First-principles data

Task: estimate the DFT (r2SCAN) result for Zn2YSr in P4/mmm.
Answer: absorption of a small sphere in water (400 to 700 nm) 19 μm²/μm³ and absorption of a small sphere in water (700 to 1350 nm) 8.4 μm²/μm³

Task: estimate the DFT (r2SCAN) result for cubic nickel diarsenide.
Answer: absorption of a small sphere in water (400 to 700 nm) 7.4 μm²/μm³ and absorption of a small sphere in water (700 to 1350 nm) 2.2 μm²/μm³

Task: estimate the DFT (r2SCAN) result for Zn5Y4Ca in P4/mmm.
Answer: absorption of a small sphere in water (400 to 700 nm) 18 μm²/μm³ and absorption of a small sphere in water (700 to 1350 nm) 7.6 μm²/μm³

Q: What does DFT (r2SCAN) give for InMgSm in P-62m?
A: The absorption of a small sphere in water (400 to 700 nm) is 17 μm²/μm³ and the absorption of a small sphere in water (700 to 1350 nm) is 3.6 μm²/μm³.